Calculated properties

formula, space group, case, method, remark, result
Cu2Zr2GeSiAs2, P-4m2, -, WC, -, "near-Fermi-level density of states (DOS, window half-width ≈ 0.2 eV) 0.176 states/eV per atom"
C49 TiSi2, Cmcm, -1% biaxial strain in the (100) plane, HISS, -, "near-Fermi-level density of states (DOS, window half-width ≈ 0.2 eV) 0.184 states/eV per atom; strain-induced change in total energy 2.756 meV/atom; average in-plane normal stress (+ tensile, − compressive) -3.249 GPa"
Lu3N2, R-3m, -, HISS, -, "near-Fermi-level density of states (DOS, window half-width ≈ 0.2 eV) 0.475 states/eV per atom"
Al5N2P2Sb, R3m, on the lattice of Ga5N2P2Sb, DFT-PBEsol, doubtful, "near-Fermi-level density of states (DOS, window half-width ≈ 0.2 eV) 0.227 states/eV per atom"
CuTi2C, P63/mmc, -, DFT-PBEsol, -, "near-Fermi-level density of states (DOS, window half-width ≈ 0.2 eV) 0.946 states/eV per atom; GH 27.53 GPa; modulus of elasticity (Hill average) 77.71 GPa; elastic stiffness c11 232.6 GPa; elastic stiffness c12 149.4 GPa; elastic stiffness c13 95.06 GPa"
Ti2Ge, I4/mmm, -, HISS, -, "near-Fermi-level density of states (DOS, window half-width ≈ 0.2 eV) 0.421 states/eV per atom; average vF 2.729 10⁵ m/s"
Ir4TaMg3, P4/mmm, -, rev-vdW-DF2, -, "near-Fermi-level density of states (DOS, window half-width ≈ 0.2 eV) 0.205 states/eV per atom"
Al4NiPt2Cu, Cmmm, -, DFT-HSE06, -, "near-Fermi-level density of states (DOS, window half-width ≈ 0.2 eV) 0.252 states/eV per atom"
Zr2BaNaO6, P4/mmm, -, r²SCAN+SOC, -, "near-Fermi-level density of states (DOS, window half-width ≈ 0.2 eV) 0.577 states/eV per atom"
Cu4RbS3, P4/mmm, on the lattice of KCu4S3, optB88-vdW, "doubtful: the average over energy may be far from the value at the Fermi level itself, and can even change the other way", "near-Fermi-level density of states (DOS, window half-width ≈ 0.2 eV) 0.516 states/eV per atom"
Sn3V, I4/mmm, -, DFT (LDA), -, "near-Fermi-level density of states (DOS, window half-width ≈ 0.2 eV) 0.966 states/eV per atom; average vF 3.604 10⁵ m/s; DOS spin polarization near EF 41.11 %"
SnPd5, C2/m, -, LAK, -, "near-Fermi-level density of states (DOS, window half-width ≈ 0.2 eV) 0.479 states/eV per atom"